DFT results

Task: estimate the HISS result for a (101)-oriented surface of tetragonal Hf₃Ru₂Pd intermetallic (P4/mmm) (12.1 Å film).
Answer: density of states within about 0.2 eV of the Fermi level 0.421 states/eV per atom

Task: estimate the HISS result for the (100) surface of Lu2Au2In (P4/mbm) (7.7 Å film) (remark: doubtful).
Answer: density of states within about 0.2 eV of the Fermi level 0.548 states/eV per atom

Q: What does r2SCAN meta-GGA give for a (100)-oriented surface of tetragonal molybdenum monoboride (I4₁/amd) (6.2 Å film)?
A: The density of states within about 0.2 eV of the Fermi level is 0.611 states/eV per atom.

Task: estimate the r2SCAN meta-GGA result for orthorhombic Sr₂Au intermetallic (Pnnm).
Answer: density of states within about 0.2 eV of the Fermi level 0.590 states/eV per atom

Task: estimate the DFT (PBEsol) result for hexagonal hafnium rhodium arsenide HfRhAs (P-62m).
Answer: density of states within about 0.2 eV of the Fermi level 0.397 states/eV per atom, shear modulus (Hill average) 70.35 GPa, Young's modulus (Hill average) 188.5 GPa, elastic constant C11 270.5 GPa, elastic constant C12 154.1 GPa and elastic constant C13 159.6 GPa

Q: What does HSE06 hybrid DFT give for a (100) thin film of MgHf₂Ni₂ intermetallic (about 7 Å thick (on the ordered crystal's own axes), with Ti for the outermost Hf)?
A: The density of states within about 0.2 eV of the Fermi level is 0.441 states/eV per atom, the spin polarisation near the Fermi level is 35.50 % and the largest spin moment on one atom is 0.795 μB.

Q: What does HSE06 hybrid DFT give for a (001) film of Ta2Pt4Ni3 (about 8 Å thick (on the ordered crystal's own axes), with Ru for the outermost Ni)?
A: The density of states within about 0.2 eV of the Fermi level is 0.713 states/eV per atom.

Task: estimate the r2SCAN+SOC result for the (311) surface of Cu3Ge (Pm-3m) (11.0 Å film).
Answer: density of states within about 0.2 eV of the Fermi level 0.328 states/eV per atom

Task: estimate the DFT-LDA result for a (100)-oriented surface of tetragonal U₂Fe₂Sn intermetallic (P4/mbm) (3.6 Å film).
Answer: density of states within about 0.2 eV of the Fermi level 2.446 states/eV per atom and spin polarisation near the Fermi level 58.01 %

Q: What does r2SCAN meta-GGA give for a (11-20) film of YHfP2 (about 8 Å thick (on the ordered crystal's own axes), with Lu for the outermost Y)?
A: The density of states within about 0.2 eV of the Fermi level is 0.403 states/eV per atom.

Task: estimate the r2SCAN meta-GGA result for a (100)-oriented surface of tetragonal YZnSn₂ intermetallic (P4/nmm) (6.5 Å film).
Answer: density of states within about 0.2 eV of the Fermi level 0.615 states/eV per atom

Q: What does HSE06 hybrid DFT give for a (010)-oriented surface of orthorhombic Fe₅Ir intermetallic (Cmmm) (8.6 Å film)?
A: The density of states within about 0.2 eV of the Fermi level is 0.283 states/eV per atom and the largest spin moment on one atom is 3.445 μB.

Task: estimate the DFT-LDA result for tetragonal Ta₂Cr intermetallic (I4/mmm).
Answer: density of states within about 0.2 eV of the Fermi level 1.157 states/eV per atom and mean Fermi velocity 3.811 10⁵ m/s

Task: estimate the SOGGA result for a (110)-oriented surface of orthorhombic lanthanum indium germanide La₂InGe (Amm2) (9.4 Å film).
Answer: density of states within about 0.2 eV of the Fermi level 0.979 states/eV per atom

Q: What does r2SCAN+SOC give for the (001) surface of Nb5Ru6Pt (Immm) (6.3 Å film)?
A: The density of states within about 0.2 eV of the Fermi level is 1.022 states/eV per atom.

Task: estimate the DFT (PBEsol) result for a (0001)-oriented surface of trigonal Pt₂Au intermetallic (P-3m1) (7.0 Å film) (remark: doubtful).
Answer: density of states within about 0.2 eV of the Fermi level 1.413 states/eV per atom

Q: What does r2SCAN+rVV10 give for the (101) surface of Sc5Pt4Zn (P4/mmm) (13.0 Å film)?
A: The density of states within about 0.2 eV of the Fermi level is 0.583 states/eV per atom.

Task: estimate the HSE03 result for a (001)-oriented surface of tetragonal hafnium cobalt germanide HfCo₄Ge₆ (I-42m) (12.8 Å film).
Answer: density of states within about 0.2 eV of the Fermi level 0.323 states/eV per atom

Task: estimate the vdW-DF3-opt2 result for a (11-20)-oriented surface of hexagonal scandium niobium carbide ScNbC₂ (P6₃/mmc) (8.0 Å film).
Answer: density of states within about 0.2 eV of the Fermi level 0.524 states/eV per atom

Q: What does DFT (PBEsol) give for a (11-20)-oriented surface of trigonal MgAu₂ZnAl intermetallic (P3m1) (6.7 Å film) (remark: doubtful)?
A: The density of states within about 0.2 eV of the Fermi level is 0.284 states/eV per atom.

Task: estimate the mBEEF result for ZrNbSb (I4/mmm).
Answer: density of states within about 0.2 eV of the Fermi level 0.557 states/eV per atom

Task: estimate the rMS-RPBEl result for a (100)-oriented surface of tetragonal yttrium copper arsenide YCu₄As₂ (P4₂/mnm) (7.3 Å film).
Answer: density of states within about 0.2 eV of the Fermi level 0.360 states/eV per atom

Task: estimate the BLYP result for the (110) surface of MgTiCuIn (P4mm) (10.7 Å film).
Answer: density of states within about 0.2 eV of the Fermi level 0.983 states/eV per atom

Task: estimate the DFT-LDA result for tetragonal MgScNi intermetallic (P4/mmm).
Answer: density of states within about 0.2 eV of the Fermi level 0.711 states/eV per atom